With PBEsol, we obtain for the band of the symmetric Ru-C stretch of CH3 bonded to three Ru (2 modes per cell) at the reacting site before the step AlMe2* → AlMe* + Me* (earlier: AlMe3 monomer dissociates at its bond to Me) on bare Ru(0001) (1.0 nm² cell) (remark: not checked against measurements; one Me had left the Al atom beforehand, which the equation doesn't show; other bonds also changed, which the equation doesn't show) an IR intensity per cell with the field normal to the surface of 0.1 km/mol.
With r²SCAN+rVV10, we obtain for a cluster of 6 Sb atoms on adsorbate-free Ge(100) in the p(2×2) buckled-dimer reconstruction (unreacted on the surface) (remark: this method missed its lab check; may include a change of the surface itself) an E(heaped or upright) − E(flat-lying) of 0.31 eV.
Calculations on a Zn atom (with a share of the trapped electrons; neighbours O at 1.96 and 2.06 Å; H at 2.23 Å; nearest metal Ga at 2.41 Å; 1.56 Å from the defect) at an O vacancy holding one H (charge -1; as H on metal; the missing O was bonded to 2 Ga and 1 Zn; nearest metals Zn at 1.6 Å, Ga at 1.7 Å, Ga at 1.9 Å, Ga at 3.2 Å and Ga at 3.2 Å) in non-crystalline In–Ga–Zn oxide with [In]:[Ga]:[Zn] = 1:4:1 with r2SCAN (remark: a learned potential made the glass; metals trap two of the electrons, and in HSE06 such forms are almost never as stable as charge +1) yield a change in atomic-sphere s occupancy Δn_s (same atom, with the defect minus without) of 0.12.
Calculations on an N atom (in C4H12NO3Si; bonded to H, C and Si; accepting an H bond from O, donating an H bond to O) of the adsorbed product of the step O-SiH2(NHtBu)* + O3 → O-SiH(NHtBu)(OOOH)* (earlier: SiH2(NHtBu)2 binds at O-H and loses NHtBu as tBuNH2) on low-cristobalite SiO2 (101) facet terminated by single silanols at 4.9/nm² (θ = 0.61 nm⁻²) with HSE06 ΔSCF on r²SCAN+rVV10 geometries (remark: its lab check passed, but had no case like this; the product may have lower forms) yield a binding energy E_b of the nitrogen 1s level with respect to the vacuum level of the surface without adsorbates (calibrated to one measured line) of 404.27 eV.
Calculations on a pair made of a La atom occupying a Zr lattice site and the O vacancy in m-ZrO2 (charge -2, spin 1/2, on the O site with 3 Zr at a mean 2.09 Å, about C1 symmetry, nucleus: Zr with 6 O at 2.05 to 2.35 Å, 3.31 Å from the atom with the most spin) with DD-PBE0 on HSE06 geometries (remark: not checked against measurements; the sign means little, as η is near 1) yield a ⁹¹Zr nuclear quadrupole coupling constant (NQCC) of 30.8 MHz.
With ωB97M-V//ωB97X-D3(BJ), we obtain for gaseous As(NHtBu)2 (name: bis(tert-butylamido)arsenic) (remark: not checked against measurements) an IE_ad of 5.56 eV.
Calculations on a C atom (bonded to 3 H and O) of intact adsorbed MeOH on (1-102) face of alpha-phase Al2O3, hydroxylated to 4.1 terminally bound and 4.1 bridge-bonded OH per nm² (θ = 0.82 nm⁻²) with r²SCAN+rVV10 yield a d_C-H of 1.09 angstrom, a d_C-O of 1.44 angstrom and a height relative to the topmost heavy atom of the surface before adsorption of 1.2 angstrom.
With RPBE//r²SCAN+rVV10, we obtain for the reaction Al* + 3 F* + 3 NH3(g) → Al vacancy + Al(NH2)3(g) + 3 HF(g) at a top Al atom (originally bonded to 6 F) on six-coordinate site of α-AlF3(01-12) (periodic surface cell, 1.92 nm² in area) (remark: r2SCAN+rVV10 missed its lab check on which materials etch) a total reaction energy per atom removed of 6.33 eV.